{"compound": "Ag2CdGeTe3Se", "space_group": "Cm", "method": "r²SCAN+rVV10", "one-dimensional rms displacement of Ag atoms at 0 K [angstrom]": 0.057, "one-dimensional rms displacement of Cd atoms at 0 K [angstrom]": 0.051, "one-dimensional rms displacement of Ge atoms at 0 K [angstrom]": 0.044, "one-dimensional rms displacement of Te atoms at 0 K [angstrom]": 0.044, "one-dimensional rms displacement of Se atoms at 0 K [angstrom]": 0.047}
{"compound": "ordered MgSiAs₁.₅P₀.₅", "space_group": "No. 5", "method": "r²SCAN", "one-dimensional rms displacement of Mg atoms at 0 K [angstrom]": 0.060, "one-dimensional rms displacement of Si atoms at 0 K [angstrom]": 0.049, "one-dimensional rms displacement of As atoms at 0 K [angstrom]": 0.043, "one-dimensional rms displacement of P atoms at 0 K [angstrom]": 0.050}
{"compound": "Sr₂Mn₂SnO₈", "space_group": "No. 12", "method": "r²SCAN+U", "one-dimensional rms displacement of Sr atoms at 0 K [angstrom]": 0.038, "one-dimensional rms displacement of Mn atoms at 0 K [angstrom]": 0.036, "one-dimensional rms displacement of Sn atoms at 0 K [angstrom]": 0.031, "one-dimensional rms displacement of O atoms at 0 K [angstrom]": 0.054}
{"compound": "ordered CuAlTe₀.₅Se₁.₅", "space_group": "No. 5", "method": "r²SCAN", "one-dimensional rms displacement of Cu atoms at 0 K [angstrom]": 0.054, "one-dimensional rms displacement of Al atoms at 0 K [angstrom]": 0.052, "one-dimensional rms displacement of Te atoms at 0 K [angstrom]": 0.038, "one-dimensional rms displacement of Se atoms at 0 K [angstrom]": 0.042}
{"compound": "MnRuSe₂", "space_group": "No. 115", "method": "r²SCAN+rVV10", "one-dimensional rms displacement of Mn atoms at 0 K [angstrom]": 0.044, "one-dimensional rms displacement of Ru atoms at 0 K [angstrom]": 0.038, "one-dimensional rms displacement of Se atoms at 0 K [angstrom]": 0.043}
{"compound": "CaGe₂NbO₇", "space_group": "No. 5", "method": "r²SCAN", "one-dimensional rms displacement of Ca atoms at 0 K [angstrom]": 0.054, "one-dimensional rms displacement of Ge atoms at 0 K [angstrom]": 0.036, "one-dimensional rms displacement of Nb atoms at 0 K [angstrom]": 0.033, "one-dimensional rms displacement of O atoms at 0 K [angstrom]": 0.060}
{"compound": "BSeF", "space_group": "No. 156", "method": "r²SCAN+rVV10", "one-dimensional rms displacement of B atoms at 0 K [angstrom]": 0.060, "one-dimensional rms displacement of Se atoms at 0 K [angstrom]": 0.042, "one-dimensional rms displacement of F atoms at 0 K [angstrom]": 0.072}
{"compound": "ordered CuIn₀.₇₅Al₀.₂₅Se₂", "space_group": "No. 1", "method": "r²SCAN", "one-dimensional rms displacement of Cu atoms at 0 K [angstrom]": 0.055, "one-dimensional rms displacement of In atoms at 0 K [angstrom]": 0.042, "one-dimensional rms displacement of Al atoms at 0 K [angstrom]": 0.053, "one-dimensional rms displacement of Se atoms at 0 K [angstrom]": 0.043}
{"compound": "Bi₂MnSnO₆", "space_group": "No. 146", "method": "r²SCAN+U", "one-dimensional rms displacement of Bi atoms at 0 K [angstrom]": 0.033, "one-dimensional rms displacement of Mn atoms at 0 K [angstrom]": 0.044, "one-dimensional rms displacement of Sn atoms at 0 K [angstrom]": 0.032, "one-dimensional rms displacement of O atoms at 0 K [angstrom]": 0.059}
{"compound": "ZrP₂Se₆", "space_group": "No. 146", "method": "r²SCAN+rVV10", "one-dimensional rms displacement of Zr atoms at 0 K [angstrom]": 0.041, "one-dimensional rms displacement of P atoms at 0 K [angstrom]": 0.047, "one-dimensional rms displacement of Se atoms at 0 K [angstrom]": 0.048}
{"compound": "Cu2ZnGeTe2S2", "space_group": "C2", "method": "r²SCAN", "one-dimensional rms displacement of Cu atoms at 0 K [angstrom]": 0.052, "one-dimensional rms displacement of Zn atoms at 0 K [angstrom]": 0.049, "one-dimensional rms displacement of Ge atoms at 0 K [angstrom]": 0.041, "one-dimensional rms displacement of Te atoms at 0 K [angstrom]": 0.038, "one-dimensional rms displacement of S atoms at 0 K [angstrom]": 0.050}
{"compound": "Bi2In3S7", "space_group": "Cmc21", "method": "r²SCAN+rVV10", "one-dimensional rms displacement of Bi atoms at 0 K [angstrom]": 0.039, "one-dimensional rms displacement of In atoms at 0 K [angstrom]": 0.046, "one-dimensional rms displacement of S atoms at 0 K [angstrom]": 0.059}